DFT results

Formula  System  Theory  Remark  Bader charge of Ag [e]  Net spin moment [μB]
single interstitial Ag atom in a-Zr₂Al₂O₇  q = +1, ensemble mean over amorphous models, lowest-energy site in each  DFT-r2SCAN  a learned potential made the glass  0.64  0.0